Simulation summary

Within r²SCAN, a Ga atom (neighbours O at 1.88, 1.94, 2.00 and 2.04 Å; H at 1.59 Å; nearest metal Zn at 3.06 Å; 1.59 Å from the defect) at an O vacancy holding one H (charge 0; as H on metal; the missing O was bonded to 2 Ga and 1 Zn; nearest metals Ga at 1.8 Å, Ga at 2.0 Å, Zn at 2.3 Å, In at 3.4 Å and In at 3.9 Å) in low-density non-crystalline InGaZnO4 (mass density 5.24 g/cm³) (remark: a learned potential made the glass; it may ionize in a larger cell; this form is never the stable one in HSE06) is found to have a net s spin on the atom (in its PAW sphere) of 0.015 electrons, a net p spin on the atom (in its PAW sphere) of 0.019 electrons and a net d spin on the atom (in its PAW sphere) of 0.003 electrons.